Simulation summary

CsLiO (space group Cmcm) by PBE (remark: doubtful: it includes the strain energy of another functional's geometry) => formation enthalpy -1.31 eV per atom
ordered AlP0.5As0.5 (space group Cm, #8) by PBE+D3(BJ) (remark: doubtful) => electron effective mass m* 0.31 m_e
Ba2TiSnO6 (space group P4/mmm), +0.75% biaxial strain in the (001) plane by PET-OMat-S (machine-learned potential) => strain energy 1.362 meV atom⁻¹, half-trace of the in-plane stress tensor (compression negative) 2.067 GPa
CsK3Hg4Sb4 (space group P2/m, #10), +4.5% strain applied along the [100] axis by PBE (remark: doubtful) => strain energy 8.739 meV atom⁻¹
TaMoSe3Te, 2D slab, biaxial strain ε∥ = +2% by PET-OMat-S (machine-learned potential) => strain energy 8.541 meV atom⁻¹, mean in-plane 2D stress (positive = tensile) 1.985 N/m
Tl2InGaSe4 (space group I-42m, #121) by PBEsol => elastic stiffness coefficient c33 84.15 GPa, elastic stiffness coefficient c44 13.61 GPa, Poisson's ratio (Voigt–Reuss–Hill average) 0.295, longitudinal sound speed in the polycrystalline material 2.686 km s⁻¹, vt (polycrystal) 1.448 km s⁻¹, θD from the mean sound velocity 162.2 K
BaFe2P2I2 (space group Immm, #71), ferromagnetic order by PBE => average DOS within approximately ±0.4 eV of the Fermi level 0.523 states/eV per atom, near-EF spin polarization -12.95 %, largest single-site spin moment (m_max) 1.220 μ_B
NbZrGeO6 (space group P3m1, #156) by MACE-MPA-0 (machine-learned potential) => formation enthalpy -2.44 eV per atom
BaMg2Bi2 (space group P-3m1, #164), +2.4% [0001] uniaxial strain, lateral dimensions fixed by GW (G0W0 from LDA) => theoretical minimum direct band gap 1.072 eV
thiogallate-type cadmium thioaluminate, (110)-plane biaxial strain: +2% by revPBE => theoretical minimum direct band gap 2.641 eV [experimental value: unstrained CdAl2S4 (tetragonal, I-4): band gap = 4.2 eV (approximate)]
Ga3AsSb2 (space group I-4m2), -1.2% uniaxial strain along [001] by r2SCAN (remark: doubtful: the differences between the cells may be largely numerical noise or rounding) => lowest optical-branch frequency at the BZ center (negative for an imaginary mode) 49.60 cm⁻¹
gamma-titanium monohydride (space group P4_2/mmc, #131) by rev-vdW-DF2 => formation enthalpy -0.38 eV per atom
PdZnCr4O8 (space group F-43m, #216) by PBE+U => net magnetization 0.71 μB per atom
wurtzite indium antimonide (space group P6_3mc, #186) by PW91 => theoretical Eg 0.00 eV [experimental value: InSb (sphalerite, F-43m): band gap = 0.18 eV (at Γ)]
ordered Mg0.375Zn0.625O (space group Pm, #6) by PBEsol => formation enthalpy -1.95 eV per atom
Cu2NiSn (space group Pmmn, #59) by PBEsol => average DOS within approximately ±0.2 eV of the Fermi level 0.416 states/eV per atom
ordered InP0.5As0.5 (space group P3m1, #156), -0.5% strain applied along the [0001] axis by LDA => lowest optical-branch frequency at the BZ center (negative for an imaginary mode) 43.08 cm⁻¹
La2Pd4Ga3Al3 (space group P6/mmm, #191), (10-10)-plane biaxial strain: +2% by PBE (remark: doubtful) => strain energy 8.171 meV atom⁻¹
ordered Zr0.5Ti0.5Cl4 (space group P2, #3), lattice fixed to that of HfZrCl8 by PBE+D3(BJ) => static dielectric constant κ 6.4
hessite (silver telluride), +4.5% equibiaxial strain in (001), other strain components zero by PBE => mean nearest-neighbour (NN) spacing 2.862 Å, distance from silver to the closest atom in its first coordination shell 2.852 Å, longest Ag–X distance (X = first-shell neighbor) 3.523 Å
Ti2CTe2 (space group I4/mmm, #139) by LDA (remark: without LO-TO splitting) => maximum zone-center phonon frequency (no LO-TO splitting) 600 cm⁻¹
CuNiSe2 (space group P3m1, #156) by PET-OMat-S (machine-learned potential) => elastic stiffness coefficient c44 18.66 GPa, Poisson's ratio (Voigt–Reuss–Hill average) 0.386, longitudinal sound speed in the polycrystalline material 4.083 km s⁻¹, vt (polycrystal) 1.763 km s⁻¹, θD from the mean sound velocity 222.8 K
Ag2AuSn (space group Pmmn, #59) by PET-OMat-S (machine-learned potential) => mean atomic volume 19.5 A^3/atom
La3TiAl2O9 (space group P4/mmm) by SevenNet-l3i5 (machine-learned potential) => Hill shear modulus 90.81 GPa, Young's modulus E in the Hill approximation 235.7 GPa, elastic stiffness coefficient c11 311.9 GPa, elastic stiffness coefficient c12 149.8 GPa, elastic stiffness coefficient c13 134.7 GPa, elastic stiffness coefficient c33 288.0 GPa